Task: estimate the DD-PBE0 on HSE06 geometries result for F on O's site next to a vacancy of La in hexagonal La2O3 in P-3m1 (charge -3, spin 1/2, on the O site with 4 La at a mean 2.39 Å, about Cs symmetry, nucleus: La with 6 O at 2.38 to 2.73 Å and 1 F at 2.48 Å, with the most spin, mean of 2 alike).
Answer: integrated spin magnetization in the atom's Voronoi volume 0.080 electrons

Q: What does HSE06 give for a carbon interstitial paired with a magnesium dopant on a silicon site in 4H-SiC (4H polytype, charge -1, spin 1/2, on the quasi-cubic site of Si, about Cs symmetry, nucleus: Si with 4 C at 1.78 to 1.87 Å, 1.78 Å from the atom with the most spin, mean of 2 alike)?
A: The integrated spin magnetization in the atom's Voronoi volume is 0.052 electrons, the s-projected spin magnetization within the atom's PAW sphere is 0.011 electrons, the site-projected net spin of p character (PAW sphere) is 0.031 electrons and the atomic d spin population ρd (PAW sphere) is 0.005 electrons.

Q: What does PBEsol on HSE06 geometries give for a hafnium dopant on a silicon site paired with a germanium dopant on a silicon site in beta-Si3N4 (charge -1, spin 1/2, about C1 symmetry, nucleus: Si with 4 N at 1.68 to 1.78 Å, 2.89 Å from the atom with the most spin, the lower in isotropic coupling's size of 2 such) (remark: this charge is never the stable one)?
A: The integrated spin magnetization in the atom's Voronoi volume is 0.104 electrons.

Task: estimate the r2SCAN on HSE06 geometries result for an interstitial hydrogen atom paired with a titanium dopant on a hafnium site in ordered Hf0.5Zr0.5O2 in Pc, #7 (polar orthorhombic phase, Hf and Zr in alternate (001) planes, charge -2, spin 1/2, about C1 symmetry, nucleus: Hf with 1 H at 1.98 Å and 7 O at 2.06 to 2.49 Å, 3.61 Å from the atom with the most spin).
Answer: integrated spin magnetization in the atom's Voronoi volume 0.002 electrons

Task: estimate the r2SCAN on HSE06 geometries result for a gallium-site vacancy paired with a tellurium dopant on an arsenic site in GaAs (charge 0, spin 1, about C3v symmetry, nucleus: Ga with 4 As at 2.45 to 2.48 Å, 2.46 Å from the atom with the most spin, mean of 6 alike) (remark: the ground state is unsure; probably depends on the cell's size).
Answer: integrated spin magnetization in the atom's Voronoi volume 0.021 electrons

Q: What does r2SCAN on HSE06 geometries give for cadmium on a lattice site in cubic diamond (C) (charge 0, spin 1, about C3v symmetry, nucleus: C with 4 C at 1.48 to 1.56 Å, 1.48 Å from the atom with the most spin, mean of 3 alike)?
A: The integrated spin magnetization in the atom's Voronoi volume is -0.005 electrons.

Q: What does PBEsol on HSE06 geometries give for a strontium dopant on a gallium site in β-Ga2O3 (charge +2, spin 3/2, on the Ga site with 6 O at a mean 2.00 Å, about Cs symmetry, nucleus: Ga with 4 O at 1.81 to 1.87 Å, 3.89 Å from the atom with the most spin, mean of 2 alike) (remark: a lower, rearranged state exists; a state with opposed spins is lower; the ground state is unsure)?
A: The integrated spin magnetization in the atom's Voronoi volume is -0.001 electrons.

Task: estimate the r2SCAN on HSE06 geometries result for Al on Hf's site next to Sc on Hf's site in HfO2 in Pca21 (charge -1, spin 1/2, about C1 symmetry, nucleus: Sc with 7 O at 2.04 to 2.57 Å, part of the defect, 2.57 Å from the atom with the most spin) (remark: this charge is never the stable one; the electron may be partly the host's own).
Answer: integrated spin magnetization in the atom's Voronoi volume -0.003 electrons

Task: estimate the r2SCAN on HSE06 geometries result for interstitial vanadium (V, which isn't a vacancy) in diamond-cubic Ge in Fd-3m (at the measured lattice, charge +2, spin 3/2, about Td symmetry, nucleus: V with 10 Ge at 2.58 to 2.86 Å, part of the defect and with the most spin).
Answer: integrated spin magnetization in the atom's Voronoi volume 2.535 electrons

Q: What does r2SCAN on HSE06 geometries give for Au on Si's site next to Se on Si's site in diamond cubic Si in Fd-3m (charge 0, spin 1/2, about Cs symmetry, nucleus: Si with 4 Si at 2.36 to 2.37 Å, 3.79 Å from the atom with the most spin, mean of 2 alike) (remark: sensitive to the k-mesh)?
A: The integrated spin magnetization in the atom's Voronoi volume is 0.041 electrons.

Task: estimate the DD-PBE0 on HSE06 geometries result for a niobium dopant on a gallium site in GaN (charge +1, spin 1/2, about C1 symmetry, nucleus: Nb with 4 N at 1.98 to 2.05 Å, part of the defect and with the most spin).
Answer: integrated spin magnetization in the atom's Voronoi volume 0.741 electrons

Task: estimate the PBEsol on HSE06 geometries result for Ge on Zr's site next to Sr on Zr's site in monoclinic ZrO2 in P21/c (charge -1, spin 1/2, about C1 symmetry, nucleus: Sr with 7 O at 2.29 to 2.57 Å, part of the defect, 4.45 Å from the atom with the most spin) (remark: this charge is never the stable one).
Answer: integrated spin magnetization in the atom's Voronoi volume 0.009 electrons